Calculated properties

[r2SCAN] tetragonal Pt4CoCuAl6 [I4/mmm], biaxially strained by +1% in the (001) plane: mean density of states in a window of roughly ±0.4 eV centred on E_F = 0.341 states/eV per atom, energy relative to the unstrained structure = 1.191 meV per atom, average in-plane stress (tensile positive) = 1.585 GPa